Computed values

| Formula | Symmetry | Case | Functional | Remark | Cell spin magnetic moment [μ_B] | Largest local spin magnetic moment μ_spin [μ_B] |
|---|---|---|---|---|---|---|
| Ag2SO3 | P21/c | Bi-for-S substitution, 1 out of 8 | DFT-PBEsol | doubtful: the moment doesn't fit the electron count, so bands are partly filled on this k-mesh | 0.826 | 0.088 |
| YHBrI | P63mc | S substituting for Br, 1 in 8 | r2SCAN+D3(BJ)-ATM | doubtful: the moment doesn't fit the electron count, so bands are partly filled on this k-mesh | 0.863 | 0.237 |
| HfAuAl | F-43m | neutral Hf interstitial, 48-atom cell | DFT (r2SCAN) | doubtful: the moment doesn't fit the electron count, so bands are partly filled on this k-mesh | 2.75 | 0.981 |
| Gd7RuI12 | R-3 | La-for-Gd substitution (6-fold site), 1 out of 14 | DFT (r2SCAN) | - | 97 | 7.324 |